First-principles data

DFT (PBEsol) run on CuAgCdGeTe₄ (C2) finished: ρ = 6.084 g/cm³, mean NN distance = 2.609 Å, average distance between Cu and its 4 nearest neighbours = 2.535 Å, average distance between Ag and its 4 nearest neighbours = 2.722 Å
DFT (PBEsol) run on ordered Y₂CoIn₁.₅Ga₀.₅ (Cm) finished: ρ = 6.758 g/cm³, mean NN distance = 2.662 Å, a = 11.23 Å, unit-cell parameter b = 3.696 Å, length of lattice vector c = 11.28 Å, interaxial angle β in the conventional cell = 111.2 °
r2SCAN meta-GGA run on NbVMoSi₂ (Cmmm) finished: ρ = 6.814 g/cm³, mean NN distance = 2.471 Å, a = 9.069 Å, unit-cell parameter b = 9.348 Å, length of lattice vector c = 3.403 Å, average distance between Nb and its 6 nearest neighbours = 2.619 Å
DFT (PBEsol) run on K2PtI2Br2 (Cmmm) finished: ρ = 4.514 g/cm³, mean NN distance = 2.748 Å, a = 9.826 Å, unit-cell parameter b = 11.43 Å, length of lattice vector c = 4.502 Å, average distance between each Br atom and its closest neighbour = 2.437 Å
r2SCAN meta-GGA run on BaSr₂Ag₃O₆ (C2/m) finished: ρ = 6.543 g/cm³, mean NN distance = 2.249 Å, a = 9.188 Å, unit-cell parameter b = 5.976 Å, length of lattice vector c = 6.889 Å, interaxial angle β in the conventional cell = 100.7 °
r2SCAN meta-GGA run on ordered Mg₃Pd₄Sb₀.₅As₀.₅ (P2/m) finished: ρ = 7.753 g/cm³, mean NN distance = 2.712 Å, a = 7.768 Å, unit-cell parameter b = 4.489 Å, length of lattice vector c = 7.787 Å, interaxial angle β in the conventional cell = 109.7 °
r2SCAN meta-GGA run on BaSrNiSbO6 (F-43m) finished: ρ = 6.678 g/cm³, mean NN distance = 2.137 Å, a = 7.930 Å, average distance between Ba and its 12 nearest neighbours = 2.804 Å, average distance between Sr and its 12 nearest neighbours = 2.804 Å
r2SCAN meta-GGA run on ScAsO₄ (P2₁/c) finished: ρ = 4.883 g/cm³, mean NN distance = 1.859 Å, a = 5.442 Å, unit-cell parameter b = 4.577 Å, length of lattice vector c = 5.336 Å, interaxial angle β in the conventional cell = 109.8 °
r2SCAN meta-GGA run on ordered MgZn₁.₅Cd₀.₅Hf (Fmmm) finished: ρ = 8.155 g/cm³, mean NN distance = 2.856 Å, a = 7.018 Å, unit-cell parameter b = 9.015 Å, length of lattice vector c = 9.193 Å, average distance between Zn and its 14 nearest neighbours = 3.063 Å
r2SCAN meta-GGA run on NiPt5Al2 (I4/mmm) finished: ρ = 15.89 g/cm³, mean NN distance = 2.704 Å, a = 5.500 Å, length of lattice vector c = 7.517 Å, average distance between Ni and its 12 nearest neighbours = 2.720 Å, average distance between Pt and its 12 nearest neighbours = 2.720 Å
r2SCAN meta-GGA run on SrSnCdSb₂ (Cmc2₁) finished: ρ = 5.978 g/cm³, mean NN distance = 3.032 Å, a = 4.853 Å, unit-cell parameter b = 17.75 Å, length of lattice vector c = 7.251 Å, average distance between Cd and its 4 nearest neighbours = 2.945 Å
r2SCAN meta-GGA run on Mg2GeSe4 (Fd-3m) finished: ρ = 4.509 g/cm³, mean NN distance = 2.490 Å, a = 10.88 Å, average distance between Ge and its 4 nearest neighbours = 2.411 Å